Simulation summary

DFT-r2SCAN gives Hf₂Sb₂N [P3̄m1] a density of 9.90 g/cm3, an E_compound − E_competing phases of 159 meV/atom, a cohesive energy of the solid of 5.41 eV per atom and a DOS at the Fermi level of 0.42 per eV per atom. r2SCAN+U+rVV10 gives LiCuO₂ [C2/m] (NSP calculation) a density of 4.57 g/cm3. DFT-r2SCAN predicts that Re₇MnB₁₆ [Pmma] has a density of 11.88 g/cm3, an E_compound − E_competing phases of 27 meV/atom, a cohesive energy of the solid of 6.81 eV per atom and a DOS at the Fermi level of 0.23 per eV per atom. DFT-r2SCAN gives OsSbP [Pmn2₁] a density of 10.50 g/cm3, an E_compound − E_competing phases of 54 meV/atom and a cohesive energy of the solid of 4.93 eV per atom. DFT-r2SCAN predicts that LuTi₂N₂ [Immm] has a density of 7.57 g/cm3, an E_compound − E_competing phases of 59 meV/atom, a cohesive energy of the solid of 6.30 eV per atom and a DOS at the Fermi level of 0.49 per eV per atom. DFT-r2SCAN gives Co₁₂Zn₃InN₃ [R3̄m] a density of 8.59 g/cm3, an E_compound − E_competing phases of 73 meV/atom, a cohesive energy of the solid of 4.07 eV per atom and a DOS at the Fermi level of 0.44 per eV per atom. DFT-r2SCAN predicts that CsBiF₆ [R3̄] has a density of 5.03 g/cm3 and an E_compound − E_competing phases of -128 meV/atom. r2SCAN+U gives CuVO4 [C2/c] a density of 3.31 g/cm3 and an E_compound − E_competing phases of 119 meV/atom.